First-principles data

Compound & Symmetry & Method & Magnetic moment [μ_B/atom] \\
\hline
tetragonal Th$_{2}$Ni$_{3}$La$_{2}$O$_{10}$ & No. 139 & DFT (r2SCAN) & 0.00 \\
VO & P-6m2 & r2SCAN+U+rVV10 & 0.00 \\